DFT results

V4C2PS (P-6m2) by r²SCAN => magnetisation μ0M 0.021 T, spin polarization P at the Fermi energy 3 %
LaMnPN (P4/nmm) by r²SCAN => magnetisation μ0M 0.37 T, spin polarization P at the Fermi energy 31 %
Zr2TaFe (P4mm) by r²SCAN => magnetisation μ0M 0.21 T, spin polarization P at the Fermi energy -17 %
Zr2PtGa3 (Fmmm) by r²SCAN => magnetisation μ0M 0.021 T, spin polarization P at the Fermi energy 11 %
V2(PO4)3 (P21/c) by r2SCAN+U => magnetisation μ0M 0.057 T
LiPuAsO (P4/nmm) by r²SCAN => magnetisation μ0M 0.70 T, spin polarization P at the Fermi energy 74 %
Sr4Cu3Si (Pmm2) by r²SCAN => magnetisation μ0M 0.018 T, spin polarization P at the Fermi energy -10 %
Fe15ZnAl4 (P4/mmm) by r²SCAN => magnetisation μ0M 1.77 T, spin polarization P at the Fermi energy -53 %
C12H28N6NiO6 (P-1) by r2SCAN+rVV10 => magnetisation μ0M 0.057 T
AmOBr3 (C2/m) by r2SCAN+rVV10 => magnetisation μ0M 0.34 T, spin polarization P at the Fermi energy 100 %
YFe4P2 (P42/mnm) by r²SCAN => magnetisation μ0M 1.24 T, spin polarization P at the Fermi energy -67 %
RbCeBe2Cl8 (R-3) by r2SCAN+U => magnetisation μ0M 0.037 T
Mn12Ge5 (R32) by r²SCAN => magnetisation μ0M 0.65 T, spin polarization P at the Fermi energy -19 %
Rb3NaMn2Br9 (P-3m1) by r2SCAN+U+rVV10 => magnetisation μ0M 0.23 T, spin polarization P at the Fermi energy 100 %
Co4Ni4Rh (I4/mmm) by r²SCAN => magnetisation μ0M 1.32 T, spin polarization P at the Fermi energy -71 %
Sr3Co4Sn4 (I-43m) by r²SCAN => magnetisation μ0M 0.15 T, spin polarization P at the Fermi energy -52 %
Sc4RuIn (C2/c) by r²SCAN => magnetisation μ0M 0.075 T, spin polarization P at the Fermi energy 11 %
Hf3Mn2In3 (P-62m) by r²SCAN => magnetisation μ0M 0.36 T, spin polarization P at the Fermi energy -20 %
NiPd2Cu (P4/mmm) by r²SCAN => magnetisation μ0M 0.31 T, spin polarization P at the Fermi energy -63 %
Ca2Y3Sn4 (P21/c) by r²SCAN => magnetisation μ0M 0.041 T, spin polarization P at the Fermi energy 47 %
MnGeTe3 (R-3) by r2SCAN+rVV10 => magnetisation μ0M 0.33 T, spin polarization P at the Fermi energy 100 %
V11Co (Immm) by r²SCAN => magnetisation μ0M 0.048 T, spin polarization P at the Fermi energy -3 %
Ba6Bi2PS (P21/c) by r2SCAN+rVV10 => magnetisation μ0M 0.027 T, spin polarization P at the Fermi energy 93 %
MgV4Ir5 (P4/mmm) by r²SCAN => magnetisation μ0M 0.14 T, spin polarization P at the Fermi energy 7 %